BiLa$_{3}$Se$_{3}$ (space group C2/m, no. 12) by DFT-PBEsol => softest optical mode frequency at q = 0 (negative if unstable) 26.66 cm^-1
S$_{4}$Se$_{2}$Zr$_{3}$ (space group C2/m, no. 12), with the lattice vectors of Sn$_{3}$S$_{4}$Se$_{2}$ by SG4 => calculated direct band gap 0.632 eV
ordered Sr$_{0.5}$Ca$_{0.5}$O (space group I4$_{1}$/amd, no. 141), +1.5% uniaxial deformation along [110] by DFT (r2SCAN) (remark: without LO-TO splitting) => highest optical phonon frequency at Γ 361 cm^-1
Al$_{3}$Ge$_{2}$PtZr$_{3}$ (space group P$\bar{6}$2m, no. 189) by AM05 => calculated energy band gap 0.0 eV